crystal, space group, system, functional, remark, result, expt.
ZrO2, Pca21, "(010) biaxial strain, ε_∥ = +1%, ε_⊥ = 0", PBEsol, -, lowest optical phonon at the zone centre (negative if imaginary) 120.0 cm⁻¹; mean electronic relative permittivity 5.513; long-wavelength refractive index (mean over directions) 2.348, "unstrained ZrO2 (phase not stated): electronic permittivity 4.8 (refractive index squared), refractive index 2.05 (at 525 nm, approximate, for 500-550 nm)"
Ti2WAl3, R-3m, -, SevenNet-l3i5 (machine-learned potential), -, lowest optical phonon at the zone centre (negative if imaginary) 31.64 cm⁻¹, -
Zr2Pt2GaSb, I-42d, -, PET-MAD-S 1.6 (machine-learned potential), -, lowest optical phonon at the zone centre (negative if imaginary) 91.95 cm⁻¹, -
NiPt2Au9, C2/m, "(001) biaxial strain, ε_∥ = +3%, ε_⊥ = 0", PET-OMat-S (machine-learned potential), -, lowest optical phonon at the zone centre (negative if imaginary) 31.15 cm⁻¹, -
Ba2Ir2CuRhB4, C222, -, PBEsol, -, lowest optical phonon at the zone centre (negative if imaginary) 77.24 cm⁻¹, -
Ba2ZrTiN4, P4mm, -, LDA, -, lowest optical phonon at the zone centre (negative if imaginary) 79.45 cm⁻¹, -
MoCo2, Immm, +2% (001) biaxial strain, PET-OMat-S (machine-learned potential), -, lowest optical phonon at the zone centre (negative if imaginary) 119.3 cm⁻¹, -
Nb2Pd, Fmmm, +0.5% biaxial strain in the (100) plane, HSE12s, -, lowest optical phonon at the zone centre (negative if imaginary) 76.42 cm⁻¹, -
CuAsSe, P-3m1, -, PBEsol, -, lowest optical phonon at the zone centre (negative if imaginary) 49.08 cm⁻¹, -
Mg2CdZn2O5, R3m, -, PBEsol, -, lowest optical phonon at the zone centre (negative if imaginary) 43.44 cm⁻¹, -
Be2Zn3S4Se, I-4m2, +2.4% shear strain between [100] and [001], r2SCAN, -, lowest optical phonon at the zone centre (negative if imaginary) 73.96 cm⁻¹; mean electronic relative permittivity 5.375; long-wavelength refractive index (mean over directions) 2.318, -
TaPd2, Immm, -, r2SCAN, -, lowest optical phonon at the zone centre (negative if imaginary) 119.0 cm⁻¹, -
Al5N2P2Sb, R3m, under uniaxial strain of +2.25% in the [11-20] direction, r2SCAN, -, lowest optical phonon at the zone centre (negative if imaginary) 51.81 cm⁻¹, -
TlLiCa3O4, Cm, -, MACE-MPA-0 (machine-learned potential), -, lowest optical phonon at the zone centre (negative if imaginary) 39.55 cm⁻¹, -
InCu2Sn4, R-3m, -1% (11-20) biaxial strain, PBEsol, -, lowest optical phonon at the zone centre (negative if imaginary) 54.71 cm⁻¹, -
Cu3As, Pm-3m, -, PBEsol, -, lowest optical phonon at the zone centre (negative if imaginary) -106.8 cm⁻¹; birefringence (extraordinary less ordinary index) 0.000, -
Hf2MoNi, P4/mmm, in the unit cell of Hf2MoPd, HSE06, "doubtful: differences from other cells or methods may come from unequal k-meshes, smearings or other settings", lowest optical phonon at the zone centre (negative if imaginary) 51.39 cm⁻¹, -
Li2PbF6, P-31m, -, PET-MAD-S 1.6 (machine-learned potential), -, lowest optical phonon at the zone centre (negative if imaginary) 136.3 cm⁻¹; mean lattice thermal conductivity at 300 K 3.990 W/(m K); lattice thermal conductivity across the c axis at 300 K 3.765 W/(m K); lattice thermal conductivity along the c axis at 300 K 4.442 W/(m K); mean lattice thermal conductivity at 300 K with a single isotope of each element 3.996 W/(m K), -
Zr2Nb2VN5, P3m1, -, PBEsol, -, lowest optical phonon at the zone centre (negative if imaginary) 96.89 cm⁻¹; resistivity from phonons at 300 K (in the basal plane) 21.55 μΩ cm; resistivity from phonons at 300 K (along c) 162.0 μΩ cm; electron-phonon coupling constant λ 0.297; electrons' mean free path at 300 K 7.524 nm, -
SiTe2, Ibam, -, r2SCAN+D3(BJ), -, lowest optical phonon at the zone centre (negative if imaginary) 44.27 cm⁻¹, -
CdHgZn2Te4, Cm, "+2% strain along the [100] axis, no transverse cell relaxation", PBEsol, -, lowest optical phonon at the zone centre (negative if imaginary) 26.32 cm⁻¹, -
epsilon-InSe, -, "+1.5% strain along the [11-20] axis, no transverse cell relaxation", rVV10, -, lowest optical phonon at the zone centre (negative if imaginary) 17.70 cm⁻¹, -
TiTa4Mo, C2/m, under uniaxial strain of -0.75% in the [100] direction, PBEsol, -, lowest optical phonon at the zone centre (negative if imaginary) 103.4 cm⁻¹, -
D022 VPt3, -, "(100) biaxial strain, ε_∥ = +3%, ε_⊥ = 0", PBEsol, -, lowest optical phonon at the zone centre (negative if imaginary) 91.25 cm⁻¹, -
Rh3Zn2In, P4/mmm, -, PBEsol, -, lowest optical phonon at the zone centre (negative if imaginary) 101.8 cm⁻¹; resistivity from phonons at 300 K (in the basal plane) 3.986 μΩ cm; resistivity from phonons at 300 K (along c) 5.232 μΩ cm; electron-phonon coupling constant λ 0.118; electrons' mean free path at 300 K 26.48 nm, -
Na2Zn2GeSn, P-6m2, -, HSE06, -, lowest optical phonon at the zone centre (negative if imaginary) 30.60 cm⁻¹, -
half-Heusler HfPtGe, F-43m, -, PET-MAD-S 1.6 (machine-learned potential), -, lowest optical phonon at the zone centre (negative if imaginary) 166.6 cm⁻¹, -
Ba2GeTe2F2, P-4m2, -, BLYP, -, lowest optical phonon at the zone centre (negative if imaginary) 37.99 cm⁻¹, -
ZrSi2CGe2, Imm2, +3% (100) biaxial strain, PET-OMat-S (machine-learned potential), -, lowest optical phonon at the zone centre (negative if imaginary) 59.46 cm⁻¹, -
laitakarite (Bi4Se3), R-3m, -, rVV10, -, lowest optical phonon at the zone centre (negative if imaginary) 25.30 cm⁻¹, -
Y2Zn2Te, P-6m2, -, PET-OMat-S (machine-learned potential), -, lowest optical phonon at the zone centre (negative if imaginary) 94.30 cm⁻¹, -
wurtzite GaAs, P63mc, sheared by +4.5% between the [0001] and [11-20] axes, r2SCAN, -, lowest optical phonon at the zone centre (negative if imaginary) 60.59 cm⁻¹, -